formula & space group & case & experiment & theory & remark & electron affinity [eV] \\
\hline
mercuric sulfide (HgS) & P6$_{3}$mc & (10$\bar{1}$0) facet, thickness t = 3.7 Å & - & HSE06 & - & 4.57 \\
rutile-type zinc difluoride (001) surface & - & thickness t = 4.7 Å & - & PBEsol & - & 3.93 \\
Al3PAs2 & P3m1 & (11-20) surface, 9.9 Å film & - & PBEsol & - & 4.71 \\
corundum-type gallium(III) oxide (0001) surface & - & thickness t = 6.7 Å & Ga2O3 (C2/m): electron affinity 4 eV (approximate) & rev-vdW-DF2 & - & 4.18 \\
Al2PAs & P3m1 & (11-20) surface, 9.8 Å film & - & PBE+D4 & - & 3.92 \\
PbTiCl3I3 & P3 & sheet, 1 layer & - & PBE+D3(BJ) & - & 5.10 \\
Sn$_{3}$GeS$_{4}$Se$_{4}$ & - & 2D slab & - & RPBE+D3 & doubtful & 5.27 \\
NaYbS$_{2}$ (11$\bar{2}$0) surface & R$\bar{3}$m & thickness t = 7.8 Å & - & LAK & 4f levels left out & 2.31 \\
In$_{2}$GaAsSb$_{2}$ (010) surface & Imm2 & thickness t = 6.7 Å & - & HSE06 & - & 4.38 \\
boron nitride (BN) & P$\bar{6}$m2 & 2D slab, 1 layer thick & BN (cubic, F-43m): electron affinity -0.3 eV & r2SCAN & - & 0.79 \\
CsRbI$_{2}$ & - & thin (11$\bar{2}$0)-oriented layer, ~11 Å slab cut parallel to {110} of the cubic parent structure, with Tl occupying the outermost Rb sites & - & HSE06 & - & 1.61 \\
Sc$_{2}$CS (11$\bar{2}$0) surface & P3m1 & thickness t = 5.7 Å & - & r2SCAN & - & 2.29 \\
hexagonal cadmium telluride (11$\bar{2}$0) surface & - & thickness t = 9.2 Å & CdTe (zinc blende, F-43m): electron affinity 4.28 eV (300 K) & PBEsol & - & 3.76 \\
In$_{4}$As$_{3}$Sb (11$\bar{2}$0) surface & P3m1 & thickness t = 8.9 Å & - & PBE & - & 4.05 \\
Hf$_{3}$SiO$_{8}$ (100) surface & Cmmm & thickness t = 9.9 Å & - & r2SCAN & - & 4.41 \\
SnGeC2 & - & sheet & - & PBE & - & 2.84 \\
KInS2 & R-3m & (11-20) surface, 3.9 Å film & - & r2SCAN & - & 2.35 \\
Sn$_{2}$SeTe (11$\bar{2}$0) surface & R$\bar{3}$m & thickness t = 8.7 Å & - & revTPSS & - & 3.95 \\
AlBN2 & Pmc21 & (010) surface, 15.1 Å film & - & r2SCAN & - & 2.85 \\
α-quartz BeF2 & P3121 & (0001) surface, 8.8 Å film & - & PBE & - & 2.79 \\
tetragonal YOCl & P4/nmm & (100) surface, 5.9 Å film & - & LDA & - & 3.36 \\
LiAlS2 & P3m1 & (11-20) surface, 5.6 Å film & - & PBE & - & 3.57 \\
K2NiF4-type barium orthoplumbate (001) surface & - & thickness t = 20.1 Å & - & revPBE+D3(BJ) & - & 2.63 \\
ZrHfO$_{4}$ (010) surface & Pmmn & thickness t = 3.5 Å & - & r2SCAN & - & 2.25 \\
Hf$_{3}$Se$_{5}$Te & R3 & 2D slab, 1 layer thick & - & HSE06@PBE & - & 4.53 \\
SrAl2Si2 & - & (11-20) film, about 8 Å thick (on the ordered crystal's own axes) & - & PBEsol & - & 3.30 \\
B1 sodium hydride (110) surface & - & thickness t = 6.8 Å & - & r2SCAN+D3(BJ) & - & 0.96 \\
silver hydrogen fluoride (AgHF$_{2}$) & R$\bar{3}$m & (11$\bar{2}$0) facet, thickness t = 7.4 Å & - & HSE06@PBE & - & 3.71 \\
Hf$_{2}$SSe$_{3}$ & Pm & 2D slab, 1 layer thick & - & HSE06@PBE & - & 4.67 \\
Ga$_{2}$TeS & R3m & 2D slab, 4L & - & r2SCAN+D3(BJ) & doubtful & 5.67 \\
CdZnNF & P3m1 & (11-20) surface, 6.8 Å film & - & PBEsol & - & 4.79 \\
argutite (germania) & - & (100) facet, thickness t = 11.1 Å & - & PBEsol & - & 6.40 \\